Simulation summary

With Boltzmann equation in r2SCAN, we obtain for LuCo(BO3)2 (R-3) (temperature: 300, grain: 20) a mean lattice thermal conductivity at 300 K by the Boltzmann equation in r2SCAN of 13.92 W/(m K), a lattice thermal conductivity in its worst direction at 300 K by the Boltzmann equation in r2SCAN of 12.81 W/(m K), a ratio of the best direction's lattice thermal conductivity to the worst's at 300 K by the Boltzmann equation in r2SCAN of 1.13, a mean width of the phonons, as a share of their frequency, at 300 K by the Boltzmann equation in r2SCAN of 0.9 %, a share of the lattice thermal conductivity that is tunnelling between modes at 300 K by the Boltzmann equation in r2SCAN of 2 % and a lattice thermal conductivity in r2SCAN at 300 K in grains of 20 nm of 4.3 W/(m K).
With Boltzmann equation in r2SCAN, we obtain for ThSiO4 (I41/amd) (temperature: 300) a mean lattice thermal conductivity at 300 K by the Boltzmann equation in r2SCAN of 15.33 W/(m K), a lattice thermal conductivity in r2SCAN at 300 K in the worst direction of 14.12 W/(m K), a ratio of the lattice thermal conductivity in r2SCAN at 300 K in the best direction to that in the worst of 1.3, a mean width of the phonons, as a share of their frequency, in r2SCAN at 300 K of 0.9 % and a share of the lattice thermal conductivity that is tunnelling between modes at 300 K by the Boltzmann equation in r2SCAN of 2 %.
Calculations on BaB2S4 (P4/nbm) (temperature: 300) with Boltzmann equation in r2SCAN+rVV10 yield a mean lattice thermal conductivity at 300 K by the Boltzmann equation in r2SCAN of 8.68 W/(m K).
Calculations on PbHo2S4 (Pnma) (temperature: 300) with Boltzmann equation in r2SCAN+rVV10 yield a mean lattice thermal conductivity at 300 K by the Boltzmann equation in r2SCAN of 0.65 W/(m K), a lattice thermal conductivity in its worst direction at 300 K by the Boltzmann equation in r2SCAN of 0.42 W/(m K), a ratio of the best direction's lattice thermal conductivity to the worst's at 300 K by the Boltzmann equation in r2SCAN of 2.60, a mean width of the phonons, as a share of their frequency, in r2SCAN with dispersion forces at 300 K of 7.0 % and a share of the lattice thermal conductivity that is tunnelling between modes in r2SCAN with dispersion forces at 300 K of 32 %.
Calculations on BaCeN2 (P6_3/mmc) with Boltzmann equation in r2SCAN yield a mean lattice thermal conductivity at 300 K by the Boltzmann equation in r2SCAN of 2.98 W/(m K).
Calculations on HfZrN2Se (P-3m1) (temperature: 300) with Boltzmann equation in r2SCAN yield a mean lattice thermal conductivity at 300 K by the Boltzmann equation in r2SCAN of 12.87 W/(m K), a lattice thermal conductivity in r2SCAN at 300 K in the worst direction of 4.21 W/(m K), a ratio of the lattice thermal conductivity in r2SCAN at 300 K in the best direction to that in the worst of 4.1, a mean width of the phonons, as a share of their frequency, in r2SCAN at 300 K of 0.7 % and a share of the lattice thermal conductivity that is tunnelling between modes at 300 K by the Boltzmann equation in r2SCAN of 2 %.
With Boltzmann equation in r2SCAN, we obtain for NaTa(BO3)2 (R-3c) (temperature: 300) a mean lattice thermal conductivity at 300 K by the Boltzmann equation in r2SCAN of 5.44 W/(m K), a lattice thermal conductivity in r2SCAN at 300 K in the worst direction of 2.21 W/(m K), a ratio of the lattice thermal conductivity in r2SCAN at 300 K in the best direction to that in the worst of 3.2, a mean width of the phonons, as a share of their frequency, in r2SCAN at 300 K of 2.8 % and a share of the lattice thermal conductivity that is tunnelling between modes at 300 K by the Boltzmann equation in r2SCAN of 7 %.
Calculations on CaSc2S4 (P21/m) (temperature: 300) with Boltzmann equation in r2SCAN yield a mean lattice thermal conductivity at 300 K by the Boltzmann equation in r2SCAN of 4.75 W/(m K), a lattice thermal conductivity in r2SCAN at 300 K in the worst direction of 2.32 W/(m K), a ratio of the lattice thermal conductivity in r2SCAN at 300 K in the best direction to that in the worst of 3.4, a mean width of the phonons, as a share of their frequency, in r2SCAN at 300 K of 1.2 % and a share of the lattice thermal conductivity that is tunnelling between modes at 300 K by the Boltzmann equation in r2SCAN of 5 %.
With Boltzmann equation in r2SCAN, we obtain for pyroxene CaZnGe2O6 a mean lattice thermal conductivity at 300 K by the Boltzmann equation in r2SCAN of 4.17 W/(m K).
With Boltzmann equation in r2SCAN, we obtain for layered LiRhO2 (temperature: 300, grain: 20) a mean lattice thermal conductivity at 300 K by the Boltzmann equation in r2SCAN of 6.82 W/(m K) and a lattice thermal conductivity in r2SCAN at 300 K in grains of 20 nm of 4.5 W/(m K).
With Boltzmann equation in r2SCAN, we obtain for LaGeSbO6 (P312) (temperature: 300, grain: 20) a mean lattice thermal conductivity at 300 K by the Boltzmann equation in r2SCAN of 8.85 W/(m K), a lattice thermal conductivity in its worst direction at 300 K by the Boltzmann equation in r2SCAN of 7.21 W/(m K), a ratio of the best direction's lattice thermal conductivity to the worst's at 300 K by the Boltzmann equation in r2SCAN of 1.34, a mean width of the phonons, as a share of their frequency, at 300 K by the Boltzmann equation in r2SCAN of 1.2 %, a share of the lattice thermal conductivity that is tunnelling between modes at 300 K by the Boltzmann equation in r2SCAN of 3 % and a lattice thermal conductivity in r2SCAN at 300 K in grains of 20 nm of 3.9 W/(m K).
With Boltzmann equation in r2SCAN, we obtain for RbRh2TaO6 (R-3) (temperature: 300) a mean lattice thermal conductivity at 300 K by the Boltzmann equation in r2SCAN of 1.89 W/(m K).
With Boltzmann equation in r2SCAN, we obtain for Ra2TiO4 (C2/m) (temperature: 300) a mean lattice thermal conductivity at 300 K by the Boltzmann equation in r2SCAN of 1.31 W/(m K).
Calculations on Cs2Cu2SnS4 (Fddd) with Boltzmann equation in r2SCAN yield a mean lattice thermal conductivity at 300 K by the Boltzmann equation in r2SCAN of 0.50 W/(m K), a ratio of the best direction's lattice thermal conductivity to the worst's at 300 K by the Boltzmann equation in r2SCAN of 2.63 and a lattice thermal conductivity in its worst direction at 300 K by the Boltzmann equation in r2SCAN of 0.30 W/(m K).
With Boltzmann equation in r2SCAN, we obtain for Na2CuP (Cmcm) (temperature: 300) a mean lattice thermal conductivity at 300 K by the Boltzmann equation in r2SCAN of 3.04 W/(m K), a lattice thermal conductivity in r2SCAN at 300 K in the worst direction of 2.46 W/(m K), a ratio of the lattice thermal conductivity in r2SCAN at 300 K in the best direction to that in the worst of 1.6, a mean width of the phonons, as a share of their frequency, in r2SCAN at 300 K of 2.6 % and a share of the lattice thermal conductivity that is tunnelling between modes at 300 K by the Boltzmann equation in r2SCAN of 7 %.
Calculations on AlSnO(BO3) (Pnma) (temperature: 300) with Boltzmann equation in r2SCAN yield a mean lattice thermal conductivity at 300 K by the Boltzmann equation in r2SCAN of 7.50 W/(m K), a lattice thermal conductivity in r2SCAN at 300 K in the worst direction of 6.18 W/(m K), a ratio of the lattice thermal conductivity in r2SCAN at 300 K in the best direction to that in the worst of 1.6, a mean width of the phonons, as a share of their frequency, in r2SCAN at 300 K of 1.3 % and a share of the lattice thermal conductivity that is tunnelling between modes at 300 K by the Boltzmann equation in r2SCAN of 6 %.
Calculations on double perovskite Ba2LuSbO6 (temperature: 300, grain: 20) with Boltzmann equation in r2SCAN yield a mean lattice thermal conductivity at 300 K by the Boltzmann equation in r2SCAN of 5.70 W/(m K), a lattice thermal conductivity in its worst direction at 300 K by the Boltzmann equation in r2SCAN of 5.70 W/(m K), a ratio of the best direction's lattice thermal conductivity to the worst's at 300 K by the Boltzmann equation in r2SCAN of 1.00, a mean width of the phonons, as a share of their frequency, at 300 K by the Boltzmann equation in r2SCAN of 1.9 %, a share of the lattice thermal conductivity that is tunnelling between modes at 300 K by the Boltzmann equation in r2SCAN of 5 % and a lattice thermal conductivity in r2SCAN at 300 K in grains of 20 nm of 3.1 W/(m K).
Calculations on galenobismutite (PbBi2S4) (temperature: 300) with Boltzmann equation in r2SCAN+rVV10 yield a mean lattice thermal conductivity at 300 K by the Boltzmann equation in r2SCAN of 0.67 W/(m K), a lattice thermal conductivity in its worst direction at 300 K by the Boltzmann equation in r2SCAN of 0.50 W/(m K), a ratio of the best direction's lattice thermal conductivity to the worst's at 300 K by the Boltzmann equation in r2SCAN of 1.87, a mean width of the phonons, as a share of their frequency, in r2SCAN with dispersion forces at 300 K of 7.9 % and a share of the lattice thermal conductivity that is tunnelling between modes in r2SCAN with dispersion forces at 300 K of 50 %.
With Boltzmann equation in r2SCAN, we obtain for Sr3Rh(CN)3 (P6_3/m) (temperature: 300) a mean lattice thermal conductivity at 300 K by the Boltzmann equation in r2SCAN of 1.73 W/(m K).
Calculations on MgAl2As2Se4 (P-3m1) (temperature: 300) with Boltzmann equation in r2SCAN+rVV10 yield a mean lattice thermal conductivity at 300 K by the Boltzmann equation in r2SCAN of 13.08 W/(m K), a lattice thermal conductivity in its worst direction at 300 K by the Boltzmann equation in r2SCAN of 0.67 W/(m K), a ratio of the lattice thermal conductivity in r2SCAN with dispersion forces at 300 K in the best direction to that in the worst of 28.9, a mean width of the phonons, as a share of their frequency, in r2SCAN with dispersion forces at 300 K of 0.8 % and a share of the lattice thermal conductivity that is tunnelling between modes at 300 K by the Boltzmann equation in r2SCAN of 1 %.
Calculations on Ca2GaTaO6 (P21/c) (temperature: 300, grain: 20) with Boltzmann equation in r2SCAN yield a mean lattice thermal conductivity at 300 K by the Boltzmann equation in r2SCAN of 5.60 W/(m K), a lattice thermal conductivity in its worst direction at 300 K by the Boltzmann equation in r2SCAN of 5.24 W/(m K), a ratio of the best direction's lattice thermal conductivity to the worst's at 300 K by the Boltzmann equation in r2SCAN of 1.13, a mean width of the phonons, as a share of their frequency, at 300 K by the Boltzmann equation in r2SCAN of 2.2 %, a share of the lattice thermal conductivity that is tunnelling between modes at 300 K by the Boltzmann equation in r2SCAN of 11 % and a lattice thermal conductivity in r2SCAN at 300 K in grains of 20 nm of 2.9 W/(m K).
Calculations on NaZn3ScS5 (R3m) (temperature: 300) with Boltzmann equation in r2SCAN yield a mean lattice thermal conductivity at 300 K by the Boltzmann equation in r2SCAN of 6.04 W/(m K).
Calculations on K4TeS2 (R-3m) (temperature: 300) with Boltzmann equation in r2SCAN+rVV10 yield a mean lattice thermal conductivity at 300 K by the Boltzmann equation in r2SCAN of 1.20 W/(m K).
Calculations on delafossite copper scandium oxide (R-3m) (temperature: 300, grain: 20) with Boltzmann equation in r2SCAN yield a mean lattice thermal conductivity at 300 K by the Boltzmann equation in r2SCAN of 23.11 W/(m K), a lattice thermal conductivity in its worst direction at 300 K by the Boltzmann equation in r2SCAN of 19.44 W/(m K), a ratio of the best direction's lattice thermal conductivity to the worst's at 300 K by the Boltzmann equation in r2SCAN of 1.57, a mean width of the phonons, as a share of their frequency, at 300 K by the Boltzmann equation in r2SCAN of 1.6 %, a share of the lattice thermal conductivity that is tunnelling between modes at 300 K by the Boltzmann equation in r2SCAN of 1 % and a lattice thermal conductivity in r2SCAN at 300 K in grains of 20 nm of 7.4 W/(m K).